tetragonal ruthenium sesquisilicide, -4.5% uniaxial strain along [001] by PET-MAD-S 1.6+D3(BJ) (machine-learned potential) -> strain energy 22.11 meV/atom, uniaxial stress σ (positive in tension) -11.81 GPa
monoclinic ordered Sn₀.₆₂₅Ge₀.₁₂₅Si₀.₂₅ (space group Cm, no. 8) by GFN1-xTB (tight binding) -> lowest zone-centre optic mode frequency (negative when imaginary) 17.99 cm^-1